Simulation summary

DFT-r2SCAN gives AcZr5Ga3 (space group Pbcm) a calculated density of 7.31 g/cm3, a formation energy with respect to competing phases of 59 meV per atom, an atomization energy per atom of 4.96 eV atom⁻¹ and a Fermi-level density of states of 0.86 per eV per atom.
DFT-r2SCAN gives Pd2CuF6 (space group P-1, no. 2) a calculated density of 5.47 g/cm3, a formation energy with respect to competing phases of 22 meV per atom and an atomization energy per atom of 3.46 eV atom⁻¹.
r2SCAN+rVV10 predicts that Ga3Se4 (space group C2/m, no. 12) has a calculated density of 4.78 g/cm3, a formation energy with respect to competing phases of 22 meV per atom and an atomization energy per atom of 3.51 eV atom⁻¹.
r2SCAN+U+rVV10 gives iron(III) tantalate (FeTaO4) (space group P2/c, no. 13) a calculated density of 7.56 g/cm3 and a formation energy with respect to competing phases of 70 meV per atom.
DFT-r2SCAN predicts that NbLaO (space group P2_1/m, no. 11) has a calculated density of 7.82 g/cm3, a formation energy with respect to competing phases of 64 meV per atom, an atomization energy per atom of 6.38 eV atom⁻¹ and a Fermi-level density of states of 0.72 per eV per atom.
r2SCAN+rVV10 predicts that WBa2S5 (space group Pnma, no. 62) has a calculated density of 4.81 g/cm3, a formation energy with respect to competing phases of 37 meV per atom and an atomization energy per atom of 5.08 eV atom⁻¹.
r2SCAN+rVV10 gives RhW3P2 (space group P4_2/mmc, no. 131) a calculated density of 13.51 g/cm3, a formation energy with respect to competing phases of 204 meV per atom, an atomization energy per atom of 6.58 eV atom⁻¹ and a Fermi-level density of states of 0.46 per eV per atom.
r2SCAN+U gives Li2CuO2 (space group Immm) a calculated density of 3.75 g/cm3. Measurements on it find a density of 3.68 g/cm³ (single crystal, X-ray diffraction).
DFT-r2SCAN gives Cr7Ge (space group Pm-3, no. 200) a calculated density of 6.85 g/cm3, a formation energy with respect to competing phases of 210 meV per atom, an atomization energy per atom of 3.33 eV atom⁻¹ and a Fermi-level density of states of 0.23 per eV per atom.
r2SCAN+rVV10 predicts that AuGeSe3 (space group P21/c) has a calculated density of 6.22 g/cm3, a formation energy with respect to competing phases of 55 meV per atom and an atomization energy per atom of 3.36 eV atom⁻¹.
r2SCAN+U predicts that CrNi2CuO6 (space group I4_1/amd, no. 141) has a calculated density of 5.30 g/cm3 and a formation energy with respect to competing phases of 111 meV per atom.
r2SCAN+rVV10 predicts that SnNiY2Se6 (space group P-31m, no. 162) has a calculated density of 4.75 g/cm3, a formation energy with respect to competing phases of 213 meV per atom, an atomization energy per atom of 4.42 eV atom⁻¹ and a Fermi-level density of states of 0.10 per eV per atom.
r2SCAN+U predicts that Fe3Ni3La5O18 (space group Cm, no. 8) has a calculated density of 6.50 g/cm3, a formation energy with respect to competing phases of 53 meV per atom and a Fermi-level density of states of 0.13 per eV per atom.
r2SCAN+rVV10 predicts that Y2SbO5 (space group P-1, no. 2) has a calculated density of 5.83 g/cm3, a formation energy with respect to competing phases of 49 meV per atom and an atomization energy per atom of 6.31 eV atom⁻¹.
r2SCAN+rVV10 gives Cu4MnC2S2 (space group P-1, no. 2) a calculated density of 5.20 g/cm3, a formation energy with respect to competing phases of 93 meV per atom, an atomization energy per atom of 4.84 eV atom⁻¹ and a Fermi-level density of states of 0.21 per eV per atom.
r2SCAN+rVV10 predicts that β-NaFeO2-type cadmium germanium nitride has a calculated density of 6.80 g/cm3, a formation energy with respect to competing phases of -26 meV per atom and an atomization energy per atom of 3.91 eV atom⁻¹.
DFT-r2SCAN gives MoTi2N4 (space group Pmma, no. 51) a calculated density of 5.65 g/cm3, an atomization energy per atom of 6.14 eV atom⁻¹ and a Fermi-level density of states of 0.09 per eV per atom.
DFT-r2SCAN predicts that HgCsF2 (space group P4/mmm, no. 123) has a calculated density of 5.60 g/cm3, a formation energy with respect to competing phases of 77 meV per atom and an atomization energy per atom of 2.76 eV atom⁻¹.
r2SCAN+U gives iron(II) molybdate (FeMoO4) (space group Cmmm, no. 65) a calculated density of 5.50 g/cm3 and a formation energy with respect to competing phases of 4 meV per atom. When FeMoO4 (β (MnMoO4 type, monoclinic), C2/m) is measured, the density is 4.368 g/cm³ (X-ray density).
r2SCAN+rVV10 predicts that Li11MgFe12Se12S12 (space group P1) has a calculated density of 3.42 g/cm3, a formation energy with respect to competing phases of 17 meV per atom, an atomization energy per atom of 3.94 eV atom⁻¹ and a Fermi-level density of states of 0.24 per eV per atom.
DFT-r2SCAN gives NbSnSrN3 (space group P2_1/m, no. 11) a calculated density of 5.76 g/cm3, a formation energy with respect to competing phases of 26 meV per atom and an atomization energy per atom of 5.17 eV atom⁻¹.
r2SCAN+rVV10 predicts that TaGaPtTe5 (space group C2/m, no. 12) has a calculated density of 8.16 g/cm3, a formation energy with respect to competing phases of 50 meV per atom, an atomization energy per atom of 4.13 eV atom⁻¹ and a Fermi-level density of states of 0.23 per eV per atom.